Computed values

crystal & case & method & remark & initial-state ΔBE(Ga 1s) vs. the Ga mean in the defect-free film [eV] & initial-state Ga 1s core-level shift (CLS) from the same atom's binding energy in the pristine structure [eV] \\
\hline
low-density amorphous InGaZnO$_4$ (4.75 g/cm³) & Ga atom (bonded to 4 O; 3.70 Å from the defect) at interstitial H (charge -1; as H on metal; nearest metals Ga at 1.7 Å, Zn at 1.8 Å, Ga at 3.1 Å, In at 3.4 Å and In at 3.5 Å) & r2SCAN meta-GGA & not checked against measurements; a learned potential made the glass; usually not the lowest form at this charge; without the cell's charged background, about 0.2 eV higher per unit of positive charge; with the core hole its sign may differ & -0.50 & -0.20 \\
amorphous InGaO_x (In/Ga = 1/1) & Ga atom (bonded to 4 O; 2.71 Å from the defect) at an O vacancy (charge +2; the missing O was bonded to 2 In and 1 Ga; nearest metals Ga at 2.5 Å, In at 2.5 Å, In at 2.6 Å, Ga at 2.7 Å and In at 3.4 Å) & r2SCAN meta-GGA & not checked against measurements; a learned potential made the glass; without the cell's charged background, about 0.2 eV higher per unit of positive charge; with the core hole its sign may differ & 0.22 & -0.07 \\
amorphous In-Ga-Zn-O (In:Ga:Zn = 2:1:1) & Ga atom (bonded to 4 O; 2.61 Å from the defect) at an O vacancy holding one H (charge -1; as H on metal; the missing O was bonded to 2 Ga and 1 Zn; nearest metals Ga at 1.7 Å, Ga at 1.9 Å, Zn at 2.4 Å, Ga at 2.6 Å and Ga at 3.7 Å) & r2SCAN meta-GGA & not checked against measurements; a learned potential made the glass; the structure isn't a minimum in HSE06; metals trap two of the electrons, and in HSE06 such forms are almost never as stable as charge +1; without the cell's charged background, about 0.2 eV higher per unit of positive charge; with the core hole its sign may differ & 0.17 & 0.14 \\
amorphous GaZnO_x (Ga/Zn = 5/1) & Ga atom (bonded to 4 O; 3.85 Å from the defect) at an O vacancy holding one H (charge +1; as H on metal; the missing O was bonded to 3 Ga; nearest metals Ga at 1.8 Å, Ga at 2.2 Å, Ga at 2.4 Å, Ga at 3.3 Å and Ga at 3.5 Å) & r2SCAN meta-GGA & not checked against measurements; a learned potential made the glass; without the cell's charged background, about 0.2 eV higher per unit of positive charge; with the core hole its sign may differ & 0.45 & 0.08 \\
amorphous Ga2O3 & Ga atom (bonded to 4 O; 2.75 Å from the defect) at an O vacancy holding two H (charge +2; as one H on metal and a hydroxyl; the missing O was bonded to 3 Ga; nearest metals Ga at 1.8 Å, Ga at 1.8 Å, Ga at 2.6 Å, Ga at 3.1 Å and Ga at 3.5 Å) & r2SCAN meta-GGA & not checked against measurements; a learned potential made the glass; without the cell's charged background, about 0.2 eV higher per unit of positive charge; with the core hole its sign may differ & 0.47 & 0.28 \\
amorphous In-Ga oxide (In:Ga = 2:1) & Ga atom (bonded to 5 O; 2.70 Å from the defect) at interstitial H (charge -1; as a hydroxyl; nearest metals Ga at 2.4 Å, In at 2.4 Å, Ga at 2.4 Å, In at 2.7 Å and Ga at 2.7 Å) & r2SCAN meta-GGA & not checked against measurements; a learned potential made the glass; the structure isn't a minimum in HSE06; metals trap two of the electrons, and in HSE06 such forms are almost never as stable as charge +1; without the cell's charged background, about 0.2 eV higher per unit of positive charge; with the core hole its sign may differ & -0.18 & -0.11 \\
amorphous In-Ga-Zn-O (In:Ga:Zn = 1:3:2) & Ga atom (bonded to 5 O; to 6 O without the defect; 2.22 Å from the defect) at an O vacancy holding one H (charge -1; as H on metal; the missing O was bonded to 2 Ga and 1 Zn; nearest metals Zn at 1.2 Å, Ga at 1.8 Å, Ga at 2.2 Å, Zn at 3.1 Å and Zn at 3.6 Å) & r2SCAN meta-GGA & not checked against measurements; a learned potential made the glass; metals trap two of the electrons, and in HSE06 such forms are almost never as stable as charge +1; includes a lasting rearrangement of the glass; without the cell's charged background, about 0.2 eV higher per unit of positive charge; with the core hole its sign may differ & -0.02 & -0.06 \\
amorphous In-Ga-Zn-O (In:Ga:Zn = 1:2:1) & Ga atom (bonded to 5 O; 4.00 Å from the defect) at interstitial H (charge +1; as a hydroxyl; nearest metals Ga at 2.3 Å, Zn at 2.4 Å, Ga at 2.5 Å, Zn at 2.7 Å and Ga at 2.9 Å) & r2SCAN meta-GGA & not checked against measurements; a learned potential made the glass; without the cell's charged background, about 0.2 eV higher per unit of positive charge; with the core hole its sign may differ & -0.34 & 0.05 \\
amorphous Ga-Zn oxide (Ga:Zn = 2:1) & Ga atom (bonded to 4 O; 4.00 Å from the defect) at an O vacancy (charge 0; the missing O was bonded to 3 Ga; nearest metals Ga at 1.4 Å, Ga at 1.6 Å, Ga at 2.3 Å, Ga at 3.4 Å and Zn at 3.4 Å) & r2SCAN meta-GGA & not checked against measurements; a learned potential made the glass; with the core hole its sign may differ & -0.34 & -0.07 \\
amorphous In-Ga-Zn-O (In:Ga:Zn = 3:1:1) & Ga atom (bonded to 5 O; 2.34 Å from the defect) at an O vacancy holding two H (charge +2; as one H on metal and a hydroxyl; the missing O was bonded to 1 In and 3 Zn; nearest metals In at 2.0 Å, Zn at 2.1 Å, Zn at 2.3 Å, Zn at 2.8 Å and Zn at 3.1 Å) & r2SCAN meta-GGA & not checked against measurements; a learned potential made the glass; without the cell's charged background, about 0.2 eV higher per unit of positive charge; with the core hole its sign may differ & -0.34 & 0.28 \\
amorphous In-Ga-Zn-O (In:Ga:Zn = 5:1:3) & Ga atom (bonded to 4 O; 2.38 Å from the defect) at interstitial H (charge -1; as a hydroxyl; nearest metals Ga at 2.4 Å, In at 2.4 Å, In at 2.7 Å, Ga at 2.9 Å and In at 2.9 Å) & r2SCAN meta-GGA & not checked against measurements; a learned potential made the glass; the structure isn't a minimum in HSE06; metals trap two of the electrons, and in HSE06 such forms are almost never as stable as charge +1; includes a lasting rearrangement of the glass; without the cell's charged background, about 0.2 eV higher per unit of positive charge; with the core hole its sign may differ & 0.03 & -0.13 \\